Within PBE, Na2O in Pn-3m is found to have a C11 of 26.06 GPa, a C12 of 30.05 GPa and a C44 of 14.07 GPa.
Experimentally, unstrained SrS (Fm-3m) has a band gap of 4.1 eV (298 K). Within HSE03, B1 SrS (uniaxial [001] strain of +2%) is found to have a calculated bandgap of 3.25 eV.
Within PBE+U, Gd3Ir6GeSi2 in P6_3/mmc is found to have a largest single-site spin moment (m_max) of 6.900 Bohr magnetons.
HfNbO4 in P-4m2 (at 15 gigapascals) was studied in PBEsol, where its cell volume per atom equals 9.9 Å³/atom.